Task: estimate the r2SCAN result for the (001) surface plane of scandium aluminum silicide ScAl2Si (No. 123).
Answer: specific surface energy 1.1 J m-2

Q: What does r2SCAN give for the (012) surface plane of Y3Cu9Al2 intermetallic (No. 71) (remark: perhaps lowered by a distortion)?
A: The specific surface energy is 1.4 J m-2.

Task: estimate the r2SCAN result for Ba3Si6O9N4(10-10) surface (No. 143).
Answer: specific surface energy 1.4 J m-2

Q: What does r2SCAN+rVV10 give for the (101) surface plane of Y6Cu2Ag intermetallic (No. 71)?
A: The specific surface energy is 1.2 J m-2.

Task: estimate the r2SCAN result for the (10-13) surface plane of Nb2W3Mo4 intermetallic (No. 164).
Answer: specific surface energy 3.1 J m-2

Task: estimate the r2SCAN result for ordered LaTe0.75S0.25(01-18) surface (No. 166).
Answer: specific surface energy 0.5 J m-2

Q: What does r2SCAN give for the (0001) surface plane of CaZrAu2Ga2 intermetallic (No. 187)?
A: The specific surface energy is 1.1 J m-2.

Task: estimate the r2SCAN result for the (103) surface plane of erbium iridium phosphide ErIrP (No. 109).
Answer: specific surface energy 1.6 J m-2